Task: estimate the r²SCAN result for a Zn atom (bonded to 4 O; 3.69 Å from the defect) at interstitial H (charge -1; as H on metal; nearest metals Zn at 1.6 Å, Zn at 1.7 Å, Zn at 2.4 Å, Zn at 2.4 Å and Zn at 3.0 Å) in Ga-Zn-O in the amorphous phase (Ga:Zn at. ratio 1:5) (remark: not checked against measurements; a learned potential made the glass; usually not the lowest form at this charge; without the cell's charged background, about 0.2 eV higher per unit of positive charge; with the core hole its sign may differ).
Answer: ΔE_B(Zn 1s, initial state) with respect to the pristine-film Zn average -0.01 eV and initial-state Zn 1s core-level shift (CLS) from the same atom's binding energy in the pristine structure 0.02 eV

Q: What does r²SCAN give for a Zn atom (bonded to 5 O; 3.98 Å from the defect) at an O vacancy holding two H (charge 0; as two H on metals; the missing O was bonded to 4 Zn; nearest metals Zn at 1.9 Å, Zn at 1.9 Å, Zn at 1.9 Å, Zn at 2.2 Å and Ga at 3.5 Å) in amorphous mixed oxide of indium, gallium and zinc in the atomic proportions 5:1:6 (remark: not checked against measurements; a learned potential made the glass; with the core hole its sign may differ)?
A: The ΔE_B(Zn 1s, initial state) with respect to the pristine-film Zn average is -0.44 eV and the initial-state Zn 1s core-level shift (CLS) from the same atom's binding energy in the pristine structure is -0.17 eV.

Task: estimate the r²SCAN result for a Zn atom (bonded to 4 O; 2.88 Å from the defect) at an O vacancy (charge +2; the missing O was bonded to 4 Zn; nearest metals Zn at 1.9 Å, Zn at 2.0 Å, Zn at 2.1 Å, Zn at 2.9 Å and Zn at 3.3 Å) in In-Zn-O in the amorphous phase (In:Zn at. ratio 1:5) (remark: not checked against measurements; a learned potential made the glass; without the cell's charged background, about 0.2 eV higher per unit of positive charge; with the core hole its sign may differ).
Answer: ΔE_B(Zn 1s, initial state) with respect to the pristine-film Zn average -0.03 eV and initial-state Zn 1s core-level shift (CLS) from the same atom's binding energy in the pristine structure 0.05 eV

Task: estimate the r²SCAN result for a Zn atom (bonded to 5 O; to 4 O without the defect; 2.54 Å from the defect) at an O vacancy holding two H (charge +2; as one H on metal and a hydroxyl; the missing O was bonded to 3 In and 1 Zn; nearest metals Zn at 1.7 Å, In at 2.0 Å, In at 2.6 Å, In at 3.0 Å and In at 3.6 Å) in In-Zn-O in the amorphous phase (In:Zn at. ratio 1:3) (remark: not checked against measurements; a learned potential made the glass; without the cell's charged background, about 0.2 eV higher per unit of positive charge; with the core hole its sign may differ).
Answer: ΔE_B(Zn 1s, initial state) with respect to the pristine-film Zn average -0.08 eV and initial-state Zn 1s core-level shift (CLS) from the same atom's binding energy in the pristine structure 0.09 eV